## amorphous phase of In-Ga-Zn-O with 4:2:3 cation stoichiometry, Zn atom (neighbours O at 1.90, 1.97, 2.04 and 2.15 Å; H at 1.72 Å; nearest metal Zn at 2.76 Å; 1.72 Å from the defect) at interstitial H (charge 0; as H on metal; nearest metals Zn at 1.7 Å, In at 2.4 Å, Zn at 3.0 Å, In at 3.2 Å and Zn at 3.2 Å)
DFT-r2SCAN results
remark: a learned potential made the glass; the structure isn't a minimum in HSE06; this form is never the stable one in HSE06
net s spin on the atom (in its PAW sphere): -0.018 electrons
net p spin on the atom (in its PAW sphere): -0.001 electrons
net d spin on the atom (in its PAW sphere): 0.100 electrons

## CH₂C(N)CO on Cu(111)
optB88-vdW//rev-vdW-DF2 results
remark: the same calculation in rev-vdW-DF2 missed its lab check
formation energy (against CH4(g), NH3(g), H2O(g) and H2(g)): 5.99 eV